Calculated properties

crystal & case & method & remark & adsorption energy, defined as E(adsorbate/surface) − E(surface) − E(free adsorbate) [eV] \\
\hline
O2 on the (101) surface of α-cristobalite SiO2 carrying 4.9 F atoms per nm² & intact molecule, surface coverage 0.61 nm^-2 & HSE06-D3//r2SCAN+rVV10 & not checked against measurements & -0.09 \\